Computed values

BaMg₄Pd₂ intermetallic (P4₂/mnm) by r2SCAN meta-GGA -> formation energy -0.5 eV/atom
lanthanum palladium germanide (La₂Pd₅Ge₂) (P4/mmm) by r2SCAN meta-GGA -> formation energy -0.8 eV/atom
W₂Ru₅SiB₂ (P4/mbm) by r2SCAN meta-GGA -> formation energy -0.4 eV/atom
scandium zirconium copper oxide (Sc₂ZrCuO) (P4/mmm) by r2SCAN meta-GGA -> formation energy -1.3 eV/atom
Ti₂Ta intermetallic (P1̄) by r2SCAN meta-GGA -> formation energy 0.1 eV/atom
Ce₃Pt₄ intermetallic (R3̄) by r2SCAN meta-GGA -> formation energy -1.2 eV/atom
TiIrPt2 (P4/mmm) by r2SCAN meta-GGA -> formation energy -0.9 eV/atom
Ca2Pd7InP3 (I-4m2) by r2SCAN meta-GGA -> formation energy -0.9 eV/atom
CeIn3Cl6 (P21/c) by r²SCAN+U -> formation energy -1.6 eV/atom
VPd2Au (Cmcm) by r2SCAN meta-GGA -> formation energy -0.2 eV/atom
TlSrPSe₄ (P2₁/m) by r²SCAN+rVV10 -> formation energy -0.9 eV/atom
Ta₈Nb₃W₂ intermetallic (P1̄) by r2SCAN meta-GGA -> formation energy 0.0 eV/atom
ZrTi₂V intermetallic (P4/mmm) by r2SCAN meta-GGA -> formation energy 0.0 eV/atom
Pd₅PtAu₂ intermetallic (Pbam) by r2SCAN meta-GGA -> formation energy 0.0 eV/atom
La₈InGa₂ intermetallic (Immm) by r2SCAN meta-GGA -> formation energy -0.3 eV/atom
thallium silver chromium chloride (TlAgCrCl₆) (C2) by r²SCAN+U+rVV10 -> formation energy -1.0 eV/atom